First-principles data

## ordered CdTe₀.₅Se₀.₅(110) (space group P-4m2)
r2SCAN meta-GGA results
remark: on (110), C next to Cd, H to Cd and Se
r2SCAN activation energy for CH₄ dissociation from the gas phase: 2.261 eV
r²SCAN barrier height ΔE‡ for dissociating adsorbed CH₄: 2.34 eV
transition-state (TS) energy for CH₄ splitting at the r2SCAN level: 2.26 eV

## NaAu₂Zn₃(10-10) (space group P6/mmm)
r2SCAN meta-GGA results
remark: on the NaZn side of (10−10), C next to Na and Zn, H to Zn
r2SCAN activation energy for CH₄ dissociation from the gas phase: 1.861 eV
r²SCAN barrier height ΔE‡ for dissociating adsorbed CH₄: 1.95 eV
transition-state (TS) energy for CH₄ splitting at the r2SCAN level: 1.86 eV

## YZr₂Sn(010) (space group Cmcm)
r2SCAN meta-GGA results
remark: on (010), next to Y
r2SCAN activation energy for CH₄ dissociation from the gas phase: 0.692 eV
r²SCAN barrier height ΔE‡ for dissociating adsorbed CH₄: 0.94 eV
transition-state (TS) energy for CH₄ splitting at the r2SCAN level: 0.69 eV

## orthorhombic PtGe(011)
r2SCAN meta-GGA results
remark: on (011), C next to Ge, H to Ge and Pt
r2SCAN activation energy for CH₄ dissociation from the gas phase: 1.832 eV
transition-state (TS) energy for CH₄ splitting at the r2SCAN level: 1.83 eV

## CuGeAsS(010) (space group Pca2₁)
r2SCAN meta-GGA results
remark: on (010), C next to Cu, H to Cu and S
r2SCAN activation energy for CH₄ dissociation from the gas phase: 2.185 eV
r²SCAN barrier height ΔE‡ for dissociating adsorbed CH₄: 2.27 eV
transition-state (TS) energy for CH₄ splitting at the r2SCAN level: 2.18 eV

## MnAl2Si (space group P63/mmc), (10-10) surface
r2SCAN meta-GGA results
remark: on (10−10), C next to Al, H to Al and Mn
r2SCAN activation energy for CH₄ dissociation from the gas phase: 1.578 eV
transition-state (TS) energy for CH₄ splitting at the r2SCAN level: 1.58 eV

## Ga₅As₃Te₃(132) (space group Pmm2)
r2SCAN meta-GGA results
remark: on the Te side of (132), C next to Ga, H to As
r2SCAN activation energy for CH₄ dissociation from the gas phase: 1.468 eV
r²SCAN barrier height ΔE‡ for dissociating adsorbed CH₄: 1.53 eV
transition-state (TS) energy for CH₄ splitting at the r2SCAN level: 1.47 eV

## TcCo₂Al₄(0001) (space group R-3m)
r2SCAN meta-GGA results
remark: on (0001), next to Co
r2SCAN activation energy for CH₄ dissociation from the gas phase: 0.818 eV
transition-state (TS) energy for CH₄ splitting at the r2SCAN level: 0.82 eV

## La₃PtCl₃(100) (space group I4₁32)
r2SCAN meta-GGA results
remark: on (100), C next to La, H to La and Pt
r2SCAN activation energy for CH₄ dissociation from the gas phase: 0.616 eV
r²SCAN barrier height ΔE‡ for dissociating adsorbed CH₄: 0.83 eV
transition-state (TS) energy for CH₄ splitting at the r2SCAN level: 0.62 eV
r2SCAN final-state (FS) energy of CH₄ split into neighbouring adsorbates: -0.76 eV

## KCuSn₃(101) (space group I4mm)
r2SCAN meta-GGA results
remark: on the second side of (101), next to Cu
r2SCAN activation energy for CH₄ dissociation from the gas phase: 1.804 eV
r²SCAN barrier height ΔE‡ for dissociating adsorbed CH₄: 1.91 eV
transition-state (TS) energy for CH₄ splitting at the r2SCAN level: 1.80 eV

## Sc4Ni3Ir (space group Im-3m), (110) surface
r2SCAN meta-GGA results
remark: on the ScNi side of (110), C next to Sc, H to Ni and Sc
r2SCAN activation energy for CH₄ dissociation from the gas phase: 0.496 eV
r²SCAN barrier height ΔE‡ for dissociating adsorbed CH₄: 0.61 eV
transition-state (TS) energy for CH₄ splitting at the r2SCAN level: 0.50 eV

## MnRuSn₄(110) (space group I422)
r2SCAN meta-GGA results
remark: on the second side of (110), next to Ru
r2SCAN activation energy for CH₄ dissociation from the gas phase: 1.35 eV
transition-state (TS) energy for CH₄ splitting at the r2SCAN level: 1.35 eV

## HfVAs(112) (space group I4/mmm)
r2SCAN meta-GGA results
remark: on (112), C next to V, H to Hf and V
r2SCAN activation energy for CH₄ dissociation from the gas phase: 0.528 eV
r²SCAN barrier height ΔE‡ for dissociating adsorbed CH₄: 0.73 eV
transition-state (TS) energy for CH₄ splitting at the r2SCAN level: 0.53 eV

## TaTc(110) (space group Pm-3m)
r2SCAN meta-GGA results
remark: on (110), next to Ta and Tc
r2SCAN activation energy for CH₄ dissociation from the gas phase: 0.597 eV
r2SCAN final-state (FS) energy of CH₄ split into neighbouring adsorbates: -1.01 eV
transition-state (TS) energy for CH₄ splitting at the r2SCAN level: 0.60 eV

## HgSnAs₂(110) (space group I-42d)
r2SCAN meta-GGA results
remark: on (110), C next to Sn, H to As
r2SCAN activation energy for CH₄ dissociation from the gas phase: 1.606 eV
r²SCAN barrier height ΔE‡ for dissociating adsorbed CH₄: 1.69 eV
transition-state (TS) energy for CH₄ splitting at the r2SCAN level: 1.61 eV
r2SCAN final-state (FS) energy of CH₄ split into neighbouring adsorbates: -0.04 eV

## Li8NbO6 (space group P-1), (001) surface
r2SCAN meta-GGA results
remark: on (001), next to Li
r2SCAN activation energy for CH₄ dissociation from the gas phase: 1.652 eV
r2SCAN final-state (FS) energy of CH₄ split into neighbouring adsorbates: -0.79 eV
transition-state (TS) energy for CH₄ splitting at the r2SCAN level: 1.65 eV

## Hf2GeC (space group P63/mmc), (0001) surface
r2SCAN meta-GGA results
remark: on the Hf side of (0001), next to Hf
r2SCAN activation energy for CH₄ dissociation from the gas phase: 0.305 eV
transition-state (TS) energy for CH₄ splitting at the r2SCAN level: 0.31 eV
r2SCAN final-state (FS) energy of CH₄ split into neighbouring adsorbates: -2.47 eV

## La₄Ag₃Ga(001) (space group Pmm2)
r2SCAN meta-GGA results
remark: on the first side of (001), C next to La, H to Ag and La
r2SCAN activation energy for CH₄ dissociation from the gas phase: 0.722 eV
transition-state (TS) energy for CH₄ splitting at the r2SCAN level: 0.72 eV
r2SCAN final-state (FS) energy of CH₄ split into neighbouring adsorbates: -0.07 eV

## MgNi₃Rh₃P₄(10-11) (space group P-6m2)
r2SCAN meta-GGA results
remark: on the MgRh side of (10−11), next to Rh
r2SCAN activation energy for CH₄ dissociation from the gas phase: 0.636 eV
r²SCAN barrier height ΔE‡ for dissociating adsorbed CH₄: 0.86 eV
transition-state (TS) energy for CH₄ splitting at the r2SCAN level: 0.64 eV
r2SCAN final-state (FS) energy of CH₄ split into neighbouring adsorbates: 0.09 eV

## Y₇Pd₂Te₂(011) (space group Imm2)
r2SCAN meta-GGA results
remark: on the first side of (011), C next to Y, H to Pd and Y
r2SCAN activation energy for CH₄ dissociation from the gas phase: 0.549 eV
r2SCAN final-state (FS) energy of CH₄ split into neighbouring adsorbates: -0.83 eV
transition-state (TS) energy for CH₄ splitting at the r2SCAN level: 0.55 eV

## CaZn5 (space group P6/mmm), (10-10) surface
r2SCAN meta-GGA results
remark: on the CaZn side of (10−10), C next to Ca, H to Ca and Zn
r2SCAN activation energy for CH₄ dissociation from the gas phase: 1.037 eV
transition-state (TS) energy for CH₄ splitting at the r2SCAN level: 1.04 eV

## Ba₂GeTe₂Se₂(011) (space group P2₁/m)
r2SCAN meta-GGA results
remark: on (011), nearest to Te
r2SCAN activation energy for CH₄ dissociation from the gas phase: 3.212 eV
r²SCAN barrier height ΔE‡ for dissociating adsorbed CH₄: 3.39 eV
transition-state (TS) energy for CH₄ splitting at the r2SCAN level: 3.21 eV

## Sc5MgCo4 (space group P4/mmm), (001) surface
r2SCAN meta-GGA results
remark: on the Sc side of (001), next to Sc
r2SCAN activation energy for CH₄ dissociation from the gas phase: 0.74 eV
transition-state (TS) energy for CH₄ splitting at the r2SCAN level: 0.74 eV

## MgZnGe (space group Pnma), (210) surface
r2SCAN meta-GGA results
remark: on (210), C next to Mg, H to Ge and Mg
r2SCAN activation energy for CH₄ dissociation from the gas phase: 1.57 eV
r²SCAN barrier height ΔE‡ for dissociating adsorbed CH₄: 1.64 eV
transition-state (TS) energy for CH₄ splitting at the r2SCAN level: 1.57 eV

## AgAl3As2Te2 (space group P-4m2), (114) surface
r2SCAN meta-GGA results
remark: on (114), C next to Al, H to Al and As
r2SCAN activation energy for CH₄ dissociation from the gas phase: 1.379 eV
r²SCAN barrier height ΔE‡ for dissociating adsorbed CH₄: 1.49 eV
transition-state (TS) energy for CH₄ splitting at the r2SCAN level: 1.38 eV

## Ca₂Zn₁₇(0001) (space group R-3m)
r2SCAN meta-GGA results
remark: on the CaZn3 side of (0001), C next to Ca, H to Ca and Zn
r2SCAN activation energy for CH₄ dissociation from the gas phase: 1.692 eV
r²SCAN barrier height ΔE‡ for dissociating adsorbed CH₄: 1.87 eV
transition-state (TS) energy for CH₄ splitting at the r2SCAN level: 1.69 eV

## monoclinic Gd₂MoO₆(42-1)
r2SCAN meta-GGA results
remark: on (42−1), C next to Gd, H to Gd and O
r2SCAN activation energy for CH₄ dissociation from the gas phase: 0.91 eV
r²SCAN barrier height ΔE‡ for dissociating adsorbed CH₄: 1.21 eV
transition-state (TS) energy for CH₄ splitting at the r2SCAN level: 0.91 eV

## Sc₂O(001) (space group I4₁/amd)
r2SCAN meta-GGA results
remark: on (001), next to Sc
r2SCAN activation energy for CH₄ dissociation from the gas phase: 0.629 eV
r2SCAN final-state (FS) energy of CH₄ split into neighbouring adsorbates: -1.48 eV
transition-state (TS) energy for CH₄ splitting at the r2SCAN level: 0.63 eV

## AgHg2AlS4 (space group I-42m), (102) surface
r2SCAN meta-GGA results
remark: on (102), C next to Al, H to S
r2SCAN activation energy for CH₄ dissociation from the gas phase: 1.139 eV
r²SCAN barrier height ΔE‡ for dissociating adsorbed CH₄: 1.28 eV
transition-state (TS) energy for CH₄ splitting at the r2SCAN level: 1.14 eV
r2SCAN final-state (FS) energy of CH₄ split into neighbouring adsorbates: -0.05 eV

## YPtZn(011) (space group Pnma)
r2SCAN meta-GGA results
remark: on (011), C next to Y, H to Pt and Y
r2SCAN activation energy for CH₄ dissociation from the gas phase: 0.681 eV
r²SCAN barrier height ΔE‡ for dissociating adsorbed CH₄: 0.90 eV
transition-state (TS) energy for CH₄ splitting at the r2SCAN level: 0.68 eV
r2SCAN final-state (FS) energy of CH₄ split into neighbouring adsorbates: -0.15 eV

## Y3Zn3Al2 (space group Cmcm), (001) surface
r2SCAN meta-GGA results
remark: on the YZn side of (001), next to Y
r2SCAN activation energy for CH₄ dissociation from the gas phase: 0.63 eV
r²SCAN barrier height ΔE‡ for dissociating adsorbed CH₄: 0.86 eV
transition-state (TS) energy for CH₄ splitting at the r2SCAN level: 0.63 eV
r2SCAN final-state (FS) energy of CH₄ split into neighbouring adsorbates: -0.96 eV

## A15 Nb₃Sn(110)
r2SCAN meta-GGA results
remark: on the first side of (110), next to Nb
r2SCAN activation energy for CH₄ dissociation from the gas phase: 0.074 eV
r²SCAN barrier height ΔE‡ for dissociating adsorbed CH₄: 0.42 eV
transition-state (TS) energy for CH₄ splitting at the r2SCAN level: 0.07 eV
r2SCAN final-state (FS) energy of CH₄ split into neighbouring adsorbates: -0.94 eV